Simulation summary

- Zr3CoIr2Sn3 in P-62m: r²SCAN magnetization M 0.00 μB/atom
- YMgAl in P-62m, no. 189: r²SCAN magnetization M 0.00 μB/atom
- YAu2Si2 in I4/mmm, no. 139: r²SCAN magnetization M 0.00 μB/atom
- NaYbIn4 in P-6m2, no. 187: PBE magnetization M 0.00 μB/atom
- chalcopyrite AgGaTe2: r²SCAN magnetization M 0.00 μB/atom
- AuGaS3 in Pmma: HSE06+D3 magnetization M 0.00 μB/atom
- RbTl3Cr2O8 in P21/m: r²SCAN+rVV10 magnetization M 0.00 μB/atom
- La2Os2I in P63/mmc, no. 194: r²SCAN+rVV10 magnetization M 0.04 μB/atom
- UCrB4 in P6/mmm, no. 191: PBE magnetization M 0.17 μB/atom
- SrCaPb in Pnma, no. 62: r²SCAN+rVV10 magnetization M 0.00 μB/atom
- antifluorite Cu2Te: HSE06 magnetization M 0.00 μB/atom
- cubic perovskite KNiF3: r²SCAN+U magnetization M 0.00 μB/atom
- InTa2S4 in Cm, no. 8: r²SCAN magnetization M 0.00 μB/atom
- CsLi2YF6 in Fm-3m: HSE06 magnetization M 0.00 μB/atom
- LiTcRu2Rh2 in P-6m2, no. 187: r²SCAN magnetization M 0.00 μB/atom
- CaPtSb in Pnma, no. 62: r²SCAN magnetization M 0.00 μB/atom
- LiMg2TcN4 in Pmn21: r²SCAN magnetization M 0.00 μB/atom
- SrGeN in P4/nmm: r²SCAN magnetization M 0.00 μB/atom
- TiTa2Ge2 in P4/mbm, no. 127: r²SCAN magnetization M 0.00 μB/atom
- Sm2Ti2O7 in P21: r²SCAN (remark: 4f moments left out) magnetization M 0.00 μB/atom
- ordered Hg0.5Cd0.5P2 in Pc, no. 7: r²SCAN+rVV10 magnetization M 0.00 μB/atom
- LiCa2NTe in P4/mmm, no. 123: r²SCAN magnetization M 0.00 μB/atom
- Nb4CoZn in P4/mcc, no. 124: PBEsol magnetization M 0.00 μB/atom
- NiAs-type VTe in P63/mmc: r²SCAN+rVV10 magnetization M 0.00 μB/atom
- V3Al2 in I4/mmm, no. 139: r²SCAN magnetization M 0.00 μB/atom
- NaTa(BO3)2 in P-31c: r²SCAN magnetization M 0.00 μB/atom
- Cu2Au in Pnma: r²SCAN magnetization M 0.00 μB/atom
- K2MgGeCl6 in Fm-3m, no. 225: r²SCAN+rVV10 magnetization M 0.00 μB/atom
- KNa2Au3Bi2 in R-3m: r²SCAN+rVV10 magnetization M 0.00 μB/atom
- AsPO4 in P1, no. 1: HSE06 magnetization M 0.00 μB/atom
- ordered WSe1.5S0.5 in P-6m2, no. 187: optB86b-vdW magnetization M 0.00 μB/atom
- Ba2ZnSi in P63/mmc: r²SCAN magnetization M 0.04 μB/atom